rev-vdW-DF2//r2SCAN+rVV10 predicts that the reaction O-H* + HfCp(NMe2)3 → O-Hf(NMe2)3* + CpH (HfCp(NMe2)3 = (cyclopentadienyl)tris(dimethylamido)hafnium) on β-Si3N4(0001) with mixed OH/NH termination (6.0 and 6.0 groups per nm², respectively) (surface cell area 1.50 nm²) (remark: not checked against measurements; the slab has a lower form) has a ΔE_r for non-interacting reactants going to non-interacting products of -0.68 eV. B2GP-PLYP-D3(BJ)//ωB97X-D3(BJ) gives the reaction RhH(PF3)4(g) + e⁻ → Rh(PF3)4⁻(g) + H(g) (remark: not checked against measurements) a thermochemical threshold at 0 K of -0.94 eV. r2SCAN+rVV10 predicts that the reaction Si-O + H2O → Si-OH + H-O of one molecule with one Si-O bond in La2Si2O7 in the amorphous state (mean value for 3 representative bonds) (remark: this method missed its lab check on reaction energies; a learned potential made the glass; the search is unsure in glasses with a metal; at some sites the attacked bond doesn't fully break) has a ΔE_r with respect to the isolated gas molecule and the empty glass host (exothermic if < 0) of 0.28 eV. rev-vdW-DF2 gives decomposition of adsorbed CHCHCHCHC to adsorbed CHCHCHC and adsorbed CH on the Ru(0001) surface (remark: this method missed its lab check) an activation energy from the adsorbed reactant of 1.15 eV. RPBE//r2SCAN+rVV10 gives an inhibitor layer of acetone (bound by acetone → C3H5O* + ½ H2) on clean W(110) (surface cell area 1.48 nm²) (remark: r2SCAN+rVV10 missed its lab check on layers' densities and losses) a reaction energy per newly adsorbed molecule as the surface density rises from 0 to 0.7 molecules/nm² of -0.63 eV, a reaction energy per newly adsorbed molecule as the surface density rises from 0.7 to 1.3 molecules/nm² of -0.59 eV, a reaction energy per newly adsorbed molecule as the surface density rises from 1.3 to 2 molecules/nm² of -0.64 eV, a reaction energy per newly adsorbed molecule as the surface density rises from 2 to 2.7 molecules/nm² of -0.72 eV, a reaction energy per newly adsorbed molecule as the surface density rises from 2.7 to 4 molecules/nm² of 0.70 eV and a reaction energy per newly adsorbed molecule as the surface density rises from 4 to 4.7 molecules/nm² of 0.37 eV. PBEsol on rescaled r2SCAN geometries gives the W-S pair (W on Cu's site and S on Cu's site) in Cu in Fm-3m (108-site supercell) (remark: not checked against measurements; the interaction reaches far, so further shells and periodic images may matter; only an order of magnitude, with no vibrational entropy) a log10 of the equilibrium association constant K = [XY]/([X][Y]) in dilute solution at 100 °C (pair and free-solute concentrations per host atom) of 4.5 and a log10 of the equilibrium association constant K = [XY]/([X][Y]) in dilute solution at 400 °C (pair and free-solute concentrations per host atom) of 3.0. ωB97X-D3(BJ) predicts that gaseous SF4Cl (name: chlorotetrafluorosulfur) has a largest angle subtended at S by two F atoms of 177 degrees. DFT-r2SCAN predicts that an O atom (bonded to 3 In; to 4 In without the defect; 2.84 Å from the defect) at an O vacancy holding one H (charge +1; as H on metal; the missing O was bonded to 3 In and 1 Ga; nearest metals In at 2.0 Å, Ga at 2.0 Å, In at 2.7 Å, In at 3.3 Å and Ga at 3.6 Å) in amorphous In-Ga-Zn oxide (In:Ga:Zn = 2:1:1) (remark: not checked against measurements; a learned potential made the glass; without the cell's charged background, about 0.2 eV higher per unit of positive charge; with the core hole its sign may differ) has an initial-state oxygen 1s core-electron binding energy minus its mean value in the film without defects of -0.06 eV and a ΔE_B(O 1s, initial state) with respect to the same site in the defect-free cell of -0.43 eV. LAK on r2SCAN geometries predicts that an O atom (bonded to 1 Ga and 2 Zn; 3.50 Å from the defect) at interstitial H (charge -1; as a hydroxyl; nearest metals Zn at 2.4 Å, Zn at 2.5 Å, Ga at 2.8 Å, Ga at 2.9 Å and Zn at 2.9 Å) in amorphous mixed oxide of indium, gallium and zinc in the atomic proportions 1:3:6 (remark: such values missed their lab check; a learned potential made the glass; it may ionize in a larger cell; metals trap two of the electrons, and in HSE06 such forms are almost never as stable as charge +1) has a ¹⁷O NMR quadrupolar coupling parameter C_Q of 4.67 MHz. DFT-HSE06 predicts that substitutional N at the O site in a-InGaZnO with In:Ga:Zn = 1:2:1 (parent site O, CN = 3: Ga (1.86 Å), In (2.06 Å), In (2.16 Å)) (remark: a learned potential made the glass; not checked against measurements, and a related check on crystals missed; a single hole may be bound too weakly; one site in one model; may include the glass's own relaxation) has a (+1/0) CTL below the CBM of 1.06 eV, a (0/-1) CTL below the CBM of 0.72 eV, a (+1/0) CTL above the VBM of 1.64 eV and a (0/-1) CTL above the VBM of 1.98 eV. ωB97M-V//ωB97X-D3(BJ) gives the gas-phase dissociative ionization e⁻ + In(hfac) → In + hfac⁺ (rearranged) + 2 e⁻ (hfac: hexafluoroacetylacetonato) (remark: not checked against measurements) a thermochemical threshold at 0 K of 14.22 eV. RPBE gives Al substituting for Sc at the asymmetric 35.4° grain boundary (1 -4 1)/(-11 -4 5) (Σ27) in L12 Al3Sc (most favorable arrangement found at an antisite density of 0.94 nm⁻²) (remark: not checked against measurements) a ⟨E_seg⟩ per antisite atom (bulk Al3Sc substitutional reference, negative if bound) of -1.53 eV.